First-principles data

crystal  symmetry  functional  V/N [Å³/atom]
MnCo2Ni9  P4/mmm  r²SCAN  11